Computed values

At the DFT (r2SCAN) level, an H atom (neighbours In at 1.90 Å (which has 5 O), In at 1.98 Å (4 O); nearest O at 2.52 and 2.56 Å) at interstitial H (charge -1; as H on metal; nearest metals In at 1.9 Å, In at 2.0 Å, Ga at 3.2 Å, Ga at 3.3 Å and In at 3.3 Å) in amorphous phase of In-Ga-Zn-O with 2:1:1 cation stoichiometry (remark: such values missed their lab check, which had only other elements; a learned potential made the glass; usually not the lowest form at this charge; the sign means little, as η is near 1) shows a ²H NMR quadrupolar coupling parameter C_Q of 0.030 MHz and an asymmetry parameter η of the electric field gradient tensor of 0.99.
According to DFT (r2SCAN), an H atom (neighbours Zn at 1.71 Å (which has 3 O), Zn at 1.72 Å (3 O); nearest O at 2.76 and 2.77 Å) at interstitial H (charge -1; as H on metal; nearest metals Zn at 1.7 Å, Zn at 1.7 Å, Zn at 2.8 Å, Ga at 2.8 Å and Zn at 3.1 Å) in amorphous GaZnO_x (Ga/Zn = 1/2) (remark: such values missed their lab check, which had only other elements; a learned potential made the glass; usually not the lowest form at this charge) has a ²H NMR quadrupolar coupling parameter C_Q of 0.057 MHz and an asymmetry parameter η of the electric field gradient tensor of 0.29.
According to HSE06 on r2SCAN geometries, an H atom (of a hydroxyl; nearest O at 0.982 and 1.83 Å; its O has In at 2.15 Å (which has 5 O), In at 2.19 Å (5 O)) at interstitial H (charge -1; as a hydroxyl; nearest metals In at 2.7 Å, In at 2.7 Å, In at 2.7 Å, Ga at 2.8 Å and In at 3.2 Å) in amorphous InGaO_x (In/Ga = 3/1) (remark: such values missed their lab check, which had only other elements; a learned potential made the glass; metals trap two of the electrons, and in HSE06 such forms are almost never as stable as charge +1; includes a lasting rearrangement of the glass) has a ²H NMR quadrupolar coupling parameter C_Q of 0.242 MHz and an asymmetry parameter η of the electric field gradient tensor of 0.05.
According to HSE06 on r2SCAN geometries, an H atom (of a hydroxyl; nearest O at 0.973 and 2.37 Å; its O has Zn at 2.05 Å (which has 5 O), Zn at 2.08 Å (5 O), In at 2.34 Å (5 O)) at interstitial H (charge +1; as a hydroxyl; nearest metals Zn at 2.5 Å, Zn at 2.6 Å, In at 2.7 Å, Zn at 2.9 Å and Zn at 3.0 Å) in amorphous InGaZnO4 (cooled at 3 K/ps) (remark: such values missed their lab check, which had only other elements; a learned potential made the glass) has a ²H NMR quadrupolar coupling parameter C_Q of 0.283 MHz and an asymmetry parameter η of the electric field gradient tensor of 0.04.
At the DFT (r2SCAN) level, an H atom (neighbours In at 1.93 Å (which has 5 O), In at 2.16 Å (4 O); nearest O at 2.61 and 2.76 Å) at an O vacancy holding two H (charge +2; as one H on metal and a hydroxyl; the missing O was bonded to 4 In; nearest metals In at 2.1 Å, In at 2.3 Å, In at 2.6 Å, In at 2.6 Å and In at 3.3 Å) in amorphous phase of In-Ga-Zn-O with 4:2:3 cation stoichiometry (remark: such values missed their lab check, which had only other elements; a learned potential made the glass) shows a ²H NMR quadrupolar coupling parameter C_Q of 0.026 MHz and an asymmetry parameter η of the electric field gradient tensor of 0.43.
According to LAK on r2SCAN geometries, an H atom (neighbours Ga at 1.72 Å (which has 3 O), Zn at 1.77 Å (3 O); nearest O at 2.77 and 2.86 Å) at an O vacancy holding one H (charge +1; as H on metal; the missing O was bonded to 1 Ga and 2 Zn; nearest metals Ga at 1.9 Å, Zn at 2.0 Å, Zn at 2.3 Å, In at 3.0 Å and Ga at 3.4 Å) in amorphous In-Ga-Zn oxide (In:Ga:Zn = 5:1:3) (remark: such values missed their lab check, which had only other elements; a learned potential made the glass) has a ²H NMR quadrupolar coupling parameter C_Q of 0.061 MHz and an asymmetry parameter η of the electric field gradient tensor of 0.33.
According to DFT (r2SCAN), an H atom (neighbours Zn at 1.58 Å (which has 3 O), Zn at 1.78 Å (4 O); nearest O at 2.45 and 2.73 Å; H at 2.12 Å) at an O vacancy holding two H (charge 0; as two H on metals; the missing O was bonded to 1 In and 3 Zn; nearest metals Zn at 2.0 Å, Zn at 2.1 Å, In at 2.4 Å, Zn at 2.6 Å and Zn at 2.6 Å) in amorphous InZnO_x (In/Zn = 1/5) (remark: such values missed their lab check, which had only other elements; a learned potential made the glass) has a ²H NMR quadrupolar coupling parameter C_Q of 0.056 MHz and an asymmetry parameter η of the electric field gradient tensor of 0.69.
According to LAK on r2SCAN geometries, an H atom (neighbours Ga at 1.55 Å (which has 4 O), Ga at 2.04 Å (4 O); nearest O at 2.47 and 2.53 Å) at an O vacancy holding one H (charge -1; as H on metal; the missing O was bonded to 3 Ga; nearest metals Ga at 2.1 Å, Ga at 2.2 Å, Ga at 2.3 Å, Ga at 3.1 Å and Ga at 3.7 Å) in amorphous InGaO_x (In/Ga = 1/5) (remark: such values missed their lab check, which had only other elements; a learned potential made the glass; metals trap two of the electrons, and in HSE06 such forms are almost never as stable as charge +1; includes a lasting rearrangement of the glass) has a ²H NMR quadrupolar coupling parameter C_Q of 0.100 MHz and an asymmetry parameter η of the electric field gradient tensor of 0.04.
At the HSE06 on r2SCAN geometries level, an H atom (of a hydroxyl; nearest O at 1.017 and 1.59 Å; its O has Zn at 1.91 Å (which has 4 O), Zn at 2.03 Å (4 O), In at 2.28 Å (6 O)) at interstitial H (charge -1; as a hydroxyl; nearest metals Zn at 2.4 Å, In at 2.5 Å, Zn at 2.7 Å, Zn at 2.7 Å and In at 2.9 Å) in amorphous phase of In-Ga-Zn-O with 2:1:2 cation stoichiometry (remark: such values missed their lab check, which had only other elements; a learned potential made the glass; metals trap two of the electrons, and in HSE06 such forms are almost never as stable as charge +1; includes a lasting rearrangement of the glass) shows a ²H NMR quadrupolar coupling parameter C_Q of 0.160 MHz and an asymmetry parameter η of the electric field gradient tensor of 0.12.
At the DFT (r2SCAN) level, an H atom (neighbours Zn at 1.62 Å (which has 4 O), Ga at 1.88 Å (3 O); nearest O at 2.55 and 2.61 Å) at an O vacancy holding one H (charge -1; as H on metal; the missing O was bonded to 2 Ga and 1 Zn; nearest metals Ga at 1.8 Å, Zn at 2.0 Å, Ga at 2.4 Å, Zn at 2.5 Å and Zn at 3.1 Å) in amorphous phase of In-Ga-Zn-O with 1:3:6 cation stoichiometry (remark: such values missed their lab check, which had only other elements; a learned potential made the glass; it may ionize in a larger cell; metals trap two of the electrons, and in HSE06 such forms are almost never as stable as charge +1) shows a ²H NMR quadrupolar coupling parameter C_Q of 0.077 MHz and an asymmetry parameter η of the electric field gradient tensor of 0.07.
At the HSE06 on r2SCAN geometries level, an H atom (of a hydroxyl; nearest O at 0.974 and 2.09 Å; its O has Zn at 2.16 Å (which has 6 O), In at 2.19 Å (5 O), Zn at 2.28 Å (5 O)) at interstitial H (charge -1; as a hydroxyl; nearest metals Zn at 2.5 Å, Zn at 2.5 Å, Zn at 2.6 Å, In at 2.7 Å and In at 2.7 Å) in amorphous phase of In-Ga-Zn-O with 2:1:3 cation stoichiometry (remark: such values missed their lab check, which had only other elements; a learned potential made the glass; metals trap two of the electrons, and in HSE06 such forms are almost never as stable as charge +1; includes a lasting rearrangement of the glass) shows a ²H NMR quadrupolar coupling parameter C_Q of 0.272 MHz and an asymmetry parameter η of the electric field gradient tensor of 0.04.
At the HSE06 on r2SCAN geometries level, an H atom (neighbours Zn at 1.82 Å (which has 4 O), In at 1.90 Å (5 O); nearest O at 2.40 and 2.43 Å) at interstitial H (charge -1; as H on metal; nearest metals Zn at 1.8 Å, In at 1.9 Å, In at 2.8 Å, Zn at 3.1 Å and Ga at 3.3 Å) in amorphous phase of In-Ga-Zn-O with 3:1:2 cation stoichiometry (remark: such values missed their lab check, which had only other elements; a learned potential made the glass; usually not the lowest form at this charge) shows a ²H NMR quadrupolar coupling parameter C_Q of -0.028 MHz and an asymmetry parameter η of the electric field gradient tensor of 0.77.
At the DFT (r2SCAN) level, an H atom (neighbours Zn at 1.68 Å (which has 3 O), In at 1.96 Å (5 O); nearest O at 2.67 and 2.70 Å) at interstitial H (charge -1; as H on metal; nearest metals Zn at 1.7 Å, In at 2.0 Å, In at 2.8 Å, In at 3.0 Å and Zn at 3.1 Å) in amorphous phase of In-Ga-Zn-O with 5:1:6 cation stoichiometry (remark: such values missed their lab check, which had only other elements; a learned potential made the glass; usually not the lowest form at this charge) shows a ²H NMR quadrupolar coupling parameter C_Q of 0.047 MHz and an asymmetry parameter η of the electric field gradient tensor of 0.47.
According to HSE06 on r2SCAN geometries, an H atom (of a hydroxyl; nearest O at 1.002 and 1.64 Å; its O has Ga at 1.87 Å (which has 4 O), Ga at 1.95 Å (5 O)) at interstitial H (charge +1; as a hydroxyl; nearest metals Ga at 2.4 Å, Ga at 2.4 Å, Ga at 2.7 Å, Ga at 2.7 Å and Ga at 2.7 Å) in amorphous Ga2O3 (remark: such values missed their lab check, which had only other elements; a learned potential made the glass) has a ²H NMR quadrupolar coupling parameter C_Q of 0.184 MHz and an asymmetry parameter η of the electric field gradient tensor of 0.07.
According to DFT (r2SCAN), an H atom (of a hydroxyl; nearest O at 1.015 and 1.59 Å; its O has Ga at 1.91 Å (which has 4 O), Zn at 2.02 Å (4 O), Zn at 2.21 Å (4 O)) at interstitial H (charge -1; as a hydroxyl; nearest metals Zn at 2.2 Å, Ga at 2.3 Å, Zn at 2.5 Å, Zn at 2.6 Å and Zn at 2.7 Å) in amorphous GaZnO_x (Ga/Zn = 1/5) (remark: such values missed their lab check, which had only other elements; a learned potential made the glass; metals trap two of the electrons, and in HSE06 such forms are almost never as stable as charge +1; includes a lasting rearrangement of the glass) has a ²H NMR quadrupolar coupling parameter C_Q of 0.158 MHz and an asymmetry parameter η of the electric field gradient tensor of 0.14.
At the LAK on r2SCAN geometries level, an H atom (neighbours In at 1.93 Å (which has 4 O), In at 1.97 Å (4 O); nearest O at 2.88 and 2.90 Å) at an O vacancy holding two H (charge +2; as one H on metal and a hydroxyl; the missing O was bonded to 3 In and 1 Zn; nearest metals In at 1.9 Å, In at 2.3 Å, Zn at 2.6 Å, In at 2.8 Å and In at 3.4 Å) in amorphous phase of In-Ga-Zn-O with 10:1:1 cation stoichiometry (remark: such values missed their lab check, which had only other elements; a learned potential made the glass) shows a ²H NMR quadrupolar coupling parameter C_Q of 0.053 MHz and an asymmetry parameter η of the electric field gradient tensor of 0.15.
At the LAK on r2SCAN geometries level, an H atom (neighbours In at 1.82 Å (which has 4 O), In at 1.93 Å (5 O); nearest O at 2.64 and 2.68 Å) at an O vacancy holding one H (charge +1; as H on metal; the missing O was bonded to 1 In and 3 Zn; nearest metals Zn at 2.0 Å, Zn at 2.1 Å, Zn at 2.4 Å, In at 2.5 Å and In at 3.0 Å) in amorphous phase of In-Ga-Zn-O with 3:1:1 cation stoichiometry (remark: such values missed their lab check, which had only other elements; a learned potential made the glass) shows a ²H NMR quadrupolar coupling parameter C_Q of 0.065 MHz and an asymmetry parameter η of the electric field gradient tensor of 0.24.
At the DFT (r2SCAN) level, an H atom (of a hydroxyl; nearest O at 1.015 and 1.55 Å; its O has Zn at 1.94 Å (which has 4 O), Zn at 1.97 Å (4 O), Zn at 2.09 Å (4 O)) at interstitial H (charge +1; as a hydroxyl; nearest metals Zn at 2.4 Å, Zn at 2.5 Å, Zn at 2.5 Å, Zn at 2.5 Å and In at 2.6 Å) in amorphous InZnO_x (In/Zn = 1/3) (remark: such values missed their lab check, which had only other elements; a learned potential made the glass) shows a ²H NMR quadrupolar coupling parameter C_Q of 0.157 MHz and an asymmetry parameter η of the electric field gradient tensor of 0.05.
At the HSE06 on r2SCAN geometries level, an H atom (neighbours Zn at 1.67 Å (which has 3 O), Zn at 1.74 Å (4 O); nearest O at 2.59 and 2.69 Å) at interstitial H (charge -1; as H on metal; nearest metals Zn at 1.7 Å, Zn at 1.7 Å, In at 2.8 Å, Ga at 3.0 Å and Zn at 3.4 Å) in amorphous phase of In-Ga-Zn-O with 1:1:4 cation stoichiometry (remark: such values missed their lab check, which had only other elements; a learned potential made the glass; usually not the lowest form at this charge) shows a ²H NMR quadrupolar coupling parameter C_Q of 0.053 MHz and an asymmetry parameter η of the electric field gradient tensor of 0.42.
At the LAK on r2SCAN geometries level, an H atom (neighbours Ga at 1.62 Å (which has 4 O), In at 2.17 Å (5 O); nearest O at 2.46 and 2.49 Å; H at 2.28 Å) at an O vacancy holding two H (charge 0; as two H on metals; the missing O was bonded to 3 In and 1 Ga; nearest metals Ga at 1.9 Å, In at 2.2 Å, In at 2.3 Å, In at 2.5 Å and In at 3.4 Å) in amorphous InGaO_x (In/Ga = 2/1) (remark: such values missed their lab check, which had only other elements; a learned potential made the glass) shows a ²H NMR quadrupolar coupling parameter C_Q of 0.057 MHz and an asymmetry parameter η of the electric field gradient tensor of 0.48.
At the LAK on r2SCAN geometries level, an H atom (neighbours Ga at 1.62 Å (which has 3 O), Ga at 1.78 Å (4 O); nearest O at 2.48 and 2.50 Å) at an O vacancy holding one H (charge -1; as H on metal; the missing O was bonded to 2 Ga and 1 Zn; nearest metals In at 1.8 Å, Zn at 2.1 Å, Ga at 2.7 Å, In at 3.0 Å and Ga at 3.1 Å) in amorphous phase of In-Ga-Zn-O with 1:1:2 cation stoichiometry (remark: such values missed their lab check, which had only other elements; a learned potential made the glass; it may ionize in a larger cell; metals trap two of the electrons, and in HSE06 such forms are almost never as stable as charge +1) shows a ²H NMR quadrupolar coupling parameter C_Q of 0.085 MHz and an asymmetry parameter η of the electric field gradient tensor of 0.21.
According to DFT (r2SCAN), an H atom (of a hydroxyl; nearest O at 0.995 and 1.74 Å; its O has Ga at 1.92 Å (which has 5 O), Zn at 2.00 Å (4 O)) at interstitial H (charge +1; as a hydroxyl; nearest metals Ga at 2.3 Å, Zn at 2.5 Å, Zn at 2.9 Å, In at 3.0 Å and In at 3.1 Å) in amorphous phase of In-Ga-Zn-O with 2:2:1 cation stoichiometry (remark: such values missed their lab check, which had only other elements; a learned potential made the glass) has a ²H NMR quadrupolar coupling parameter C_Q of 0.209 MHz and an asymmetry parameter η of the electric field gradient tensor of 0.08.
At the LAK on r2SCAN geometries level, an H atom (neighbours In at 1.86 Å (which has 4 O), In at 2.21 Å (5 O), In at 2.26 Å (4 O); nearest O at 2.46 and 2.70 Å) at an O vacancy holding two H (charge +2; as one H on metal and a hydroxyl; the missing O was bonded to 4 In; nearest metals In at 2.1 Å, In at 2.2 Å, In at 2.3 Å, In at 2.7 Å and In at 3.6 Å) in amorphous phase of In-Ga-Zn-O with 4:1:1 cation stoichiometry (remark: such values missed their lab check, which had only other elements; a learned potential made the glass; includes a lasting rearrangement of the glass) shows a ²H NMR quadrupolar coupling parameter C_Q of 0.036 MHz and an asymmetry parameter η of the electric field gradient tensor of 0.52.
At the LAK on r2SCAN geometries level, an H atom (of a hydroxyl; nearest O at 1.024 and 1.47 Å; its O has Zn at 1.97 Å (which has 4 O), Zn at 2.06 Å (4 O), Zn at 2.46 Å (5 O)) at interstitial H (charge +1; as a hydroxyl; nearest metals Zn at 2.2 Å, Zn at 2.3 Å, In at 2.4 Å, Zn at 2.8 Å and In at 2.9 Å) in amorphous InZnO_x (In/Zn = 1/1) (remark: such values missed their lab check, which had only other elements; a learned potential made the glass) shows a ²H NMR quadrupolar coupling parameter C_Q of 0.133 MHz and an asymmetry parameter η of the electric field gradient tensor of 0.06.